Q: What does PBEsol + Landauer transport give for O at the Σ75 (3 4̄ 0)/(2 1̄1 10) 52.2° asymmetric GB in CsCl-type RuAl (energetically lowest configuration sampled, 1.5 solute atoms per square nanometre) (remark: the same calculation in r2SCAN missed its lab check on pure metals' clean boundaries)?
A: The Δγ_GB (specific resistance change from the clean GB) is 0.162 fΩ m², the RA is 1.44 fΩ m², the mean electron reflection probability for incidence from the (3 4̄ 0) grain is 66.2 %, the mean electron reflection probability for incidence from the (2 1̄1 10) grain is 66.3 % and the Landauer–Büttiker conductance per unit area is 0.4598 ×10¹⁵ S/m².

Q: What does PBEsol + Landauer transport give for Cl at the (3 4̄ 0)/(2 1̄1 10) Σ75 asymmetric GB (52.2°) of fcc Cu (energetically lowest configuration sampled, 4.17 solute atoms per square nanometre) (remark: the same calculation in r2SCAN missed its lab check on pure metals' clean boundaries; the solute changed the boundary's structure)?
A: The Δγ_GB (specific resistance change from the clean GB) is 0.571 fΩ m², the RA is 0.766 fΩ m², the average probability of electron reflection is 47.2 % and the Landauer–Büttiker conductance per unit area is 0.6167 ×10¹⁵ S/m².

Q: What does PBEsol + Landauer transport give for the Cu-decorated (202̄1)[12̄10] symmetric tilt grain boundary in hcp Ru (substitutional (Ru replaced), solute loading 4.18 atoms per nm²) (remark: the same calculation in r2SCAN missed its lab check on pure metals' clean boundaries; may not be converged)?
A: The Δγ_GB (specific resistance change from the clean GB) is 0.195 fΩ m², the RA is 0.667 fΩ m², the average probability of electron reflection is 49.9 % and the Landauer–Büttiker conductance per unit area is 0.7478 ×10¹⁵ S/m².

Task: estimate the LAK + Landauer transport result for P substituting for Sc at the Σ11 (113)[1-10] symmetric tilt grain boundary in L12 Al3Sc (solute coverage of 1.81 nm⁻²) (remark: the same calculation in r2SCAN missed its lab check on pure metals' clean boundaries; the solute changed the boundary's structure; may not be converged).
Answer: Δγ_GB (specific resistance change from the clean GB) -0.3 fΩ m², RA 1.47 fΩ m², average probability of electron reflection 45.7 % and Landauer–Büttiker conductance per unit area 0.3100 ×10¹⁵ S/m²

Q: What does PBEsol + Landauer transport give for nickel replacing aluminum at an asymmetric Σ27 (1 4̄ 1)/(1̄1 4̄ 5) grain boundary with 35.4° misorientation in CsCl-structured NiAl (antisites at 7.66 at./nm² in the lowest-energy distribution found) (remark: the same calculation in r2SCAN missed its lab check on pure metals' clean boundaries; includes any change in the boundary's own structure; may depend on the cell's size)?
A: The Δγ_GB (specific resistance change from the clean GB) is 0.239 fΩ m².

Task: estimate the PBEsol + Landauer transport result for a Σ5 (001) twist bicrystal of bcc Mo with Ti at the interface (substitutional (Mo replaced), solute loading 2.01 atoms per nm²) (remark: the same calculation in r2SCAN missed its lab check on pure metals' clean boundaries; the solute hardly binds there; the solute's site lies off the boundary plane; may not be converged).
Answer: Δγ_GB (specific resistance change from the clean GB) 0.060 fΩ m², RA 1.13 fΩ m², average probability of electron reflection 58.9 % and Landauer–Büttiker conductance per unit area 0.5232 ×10¹⁵ S/m²

Q: What does PBEsol + Landauer transport give for fluorite CoSi₂ Σ11 (113)[11̄0] STGB containing P substituted for Co (solute coverage of 2.13 nm⁻²) (remark: the same calculation in r2SCAN missed its lab check on pure metals' clean boundaries; may not be converged)?
A: The Δγ_GB (specific resistance change from the clean GB) is 0.14 fΩ m², the RA is 2.01 fΩ m², the average probability of electron reflection is 62.0 % and the Landauer–Büttiker conductance per unit area is 0.3078 ×10¹⁵ S/m².

Task: estimate the PBEsol + Landauer transport result for Cl at the (3 4̄ 0)/(2 1̄1 10) Σ75 asymmetric GB (52.2°) of fcc Ir (energetically lowest configuration sampled, 3.61 solute atoms per square nanometre) (remark: the same calculation in r2SCAN missed its lab check on pure metals' clean boundaries; the solute changed the boundary's structure; a lower structure may exist).
Answer: Δγ_GB (specific resistance change from the clean GB) 0.15 fΩ m², RA 0.722 fΩ m², mean electron reflection probability for incidence from the (3 4̄ 0) grain 59.9 %, mean electron reflection probability for incidence from the (2 1̄1 10) grain 59.3 % and Landauer–Büttiker conductance per unit area 0.8254 ×10¹⁵ S/m²